Simulation summary

bcc Fe(001) surface, 9.9 Å film by PBE => surface energy 2.50 J/m² [experiment: Fe (δ, Im-3m): mean surface energy = 2.08 J/m² (at the melting point)]
ordered W$_{0.25}$Mo$_{0.75}$S$_{1.25}$Se$_{0.75}$ (#6), neutral V$_\text{Se}$ (next to 2 Mo and 1 W), 24-atom cell, from the pure elements by SevenNet-0 (machine-learned potential) (remark: doubtful: it includes the strain energy of another functional's geometry) => formation energy 2.22 eV
Mg3P2 (Pn-3m), (111) surface, 7.0 Å film by PBE+D3 (remark: doubtful: it includes the strain energy of another functional's geometry) => surface energy 0.64 J/m²
AgScS$_{2}$(11$\bar{2}$0) surface (#160), 5.5 Å film by PBEsol => calculated smallest direct gap 1.613 eV
Pb2SSe (R-3m), (11-20) surface, 8.6 Å film by HSE06 => ionization potential 5.15 eV
InAl2Sb3 (Imm2), (100) surface, 6.7 Å film by PBEsol+D3(BJ) => electron affinity 4.57 eV
MoNbSe$_{3}$Te (#156), neutral V$_\text{Se}$ (site 2 of 3), 24-atom cell by rev-vdW-DF2 => density of states within about 0.4 eV of the Fermi level 0.331 states/eV per atom
wurtzite AlSb by r2SCAN => lattice constant a 4.359 Å, lattice constant c 7.184 Å, density 4.179 g/cm³, mean distance to the nearest neighbour 2.675 Å, shortest distance between two atoms 2.675 Å [experiment: AlSb (zincblende, F-43m): density = 4.25 g/cm³]